Simulation summary

- Ir5 Ti6 (#65): optB88-vdW D(E) averaged from about 0.4 eV below to about 0.4 eV above EF 0.916 states/eV per atom
- C2 N5 Nb4 Ta3 (#156), S_N (site 1 of 5), 20% S-doped: r²SCAN D(E) averaged from about 0.4 eV below to about 0.4 eV above EF 0.342 states/eV per atom